Calculated properties

BaSrZr2O6 in I-42m by r2SCAN (remark: doubtful: it includes the strain energy of another functional's geometry) -> formation energy from the elements -3.63 eV/atom